First-principles data

Formula	System	Functional	Result
aqueous [WO2(OH)(H2O)3]⁺ ion	S = 0 state in a distorted octahedral environment	ωB97M-V/SMD//B3LYP-D4 with no outer waters	IAO charge on W 2.07 e; mean IAO partial charge on the H₂O ligands 0.20 e; intrinsic atomic orbital (IAO) charge of the hydroxo ligand -0.34 e; average net charge per oxo ligand from IAO population analysis -0.66 e; maximum hydrogen IAO charge 0.460 e
[WF5(OH)] in water	oct., spin mult. 1	ωB97M-V/SMD//B3LYP-D4 with no outer waters	IAO charge on W 2.47 e; IAO atomic charge averaged over the F ligands -0.47 e; intrinsic atomic orbital (IAO) charge of the hydroxo ligand -0.10 e; maximum hydrogen IAO charge 0.483 e
WO(OH)2(H2O)3²⁺ (aq)	S = 0 state in a distorted octahedral environment	ωB97M-V/SMD//B3LYP-D4 with no outer waters	IAO charge on W 2.18 e; mean q_IAO per OH ligand -0.22 e; IAO charge on the oxo ligand -0.49 e; mean IAO partial charge on the H₂O ligands 0.25 e; maximum hydrogen IAO charge 0.472 e
aqueous [WO2F3(H2O)]⁻	distorted octahedral, singlet	ωB97M-V/SMD//B3LYP-D4 with no outer waters	IAO charge on W 2.17 e; IAO atomic charge averaged over the F ligands -0.60 e; OH2 ligand group charge from intrinsic atomic orbital analysis 0.13 e; average net charge per oxo ligand from IAO population analysis -0.75 e; maximum hydrogen IAO charge 0.435 e